Calculated properties

| formula | symmetry | case | functional | remark | equilibrium activation energy of diffusion by Al vacancies, from its most stable site (Cu-rich) [eV] | equilibrium activation energy of diffusion by Al vacancies, from its most stable site (Al-rich) [eV] |
|---|---|---|---|---|---|---|
| copper dialuminide | I4/mcm | Cr impurity, rich limits from the elemental reference phases or the onset of spontaneous vacancy formation, neglecting secondary compound phases | optB86b-vdW on r²SCAN geometries | the same calculation in r2SCAN missed its lab check; this route is in doubt | 1.74 | 2.48 |